Simulation summary

crystal; space group; case; functional; remark; E_vac − EF [eV]
Hf2InB2; Cmmm; (110) surface plane, 9.1 Å thick film; DFT-HSE06; -; 3.67
Ni6AuZn5; P2/m; (001) surface plane, 12.5 Å thick film; DFT-r2SCAN; doubtful: the cells may differ in a second way, such as a distortion that only some of them made, so their differences needn't come from the stated change; 4.73
Ta8Pt; Fmmm; (001) surface, 6.8 Å film; DFT-PBEsol; -; 4.84
Sc4AgZn; P4/mmm; (110) surface plane, 6.9 Å thick film; DFT-r2SCAN; -; 3.18
MoPt; Pmma; (110) surface, 8.1 Å film; HSEsol; -; 4.57
Sc4Pt2AgZn; R-3m; (11-20) surface plane, 11.6 Å thick film; optPBE-vdW; -; 3.87
IrRh; Pmmn; (110) surface plane, 6.6 Å thick film; DFT-HSE06; -; 5.15
Ti3VFe4; P4/mmm; (110) surface plane, 6.1 Å thick film; DFT-r2SCAN; doubtful; 4.48
ZrCuGa; Pnma; (100) surface plane, 9.7 Å thick film; DFT-PBEsol; -; 4.67
YScPd; Pnma; (001) surface, 8.3 Å film; DFT-HSE06; -; 2.83
CoPtSe4; -; substitutional Ga on the Co site in a sheet, 1 of 6 replaced; HSEsol; -; 6.08
Sc3Pt3CuGe2; P-62m; (10-10) surface plane, 11.4 Å thick film; DFT-PBEsol; -; 3.96
ZrReS4; -; neutral Re-on-Zr antisite in a sheet, calculated in a cell of 36 atoms; r2SCAN+SOC; -; 5.72
MgScAu2; -; (110) film, about 9 Å thick, with Zn for the outermost Au; DFT (LDA); -; 4.03
WSnS4; Pmmn; sheet, 4-layer; vdW-DF3-opt1; -; 6.09
Fe4ZnGa; C2/m; (100) surface plane, 7.0 Å thick film; DFT-HSE06; doubtful: the cells may differ in a second way, such as a distortion that only some of them made, so their differences needn't come from the stated change; 4.58
Rh2AgZn3; P4/mmm; (110) surface plane, 8.6 Å thick film; r2SCAN+SOC; -; 4.66
VSb3Se8; R-3m; sheet, 1L; HSE06+D3(BJ); doubtful; 5.56
Zr2Zn2GaAl; -; (11-20) film, roughly 8 Å in thickness, outermost Al sites occupied by In; DFT-PBEsol; -; 4.54
CrIr5; Amm2; (110) surface plane, 3.4 Å thick film; DFT-PBEsol; -; 5.06
Ti2Si; P6_3/mmc; (10-10) surface plane, 7.6 Å thick film; DFT-r2SCAN; -; 4.10
HfPd4Au4; I4/mmm; (001) surface, 5.8 Å film; DFT-r2SCAN; -; 4.80
orthorhombic WP; -; (010) surface plane, 8.1 Å thick film; r2SCAN+SOC; -; 4.59
Ba2Cu2BiS5; C2/m; (010) surface, 4.0 Å film; optB88-vdW; -; 4.43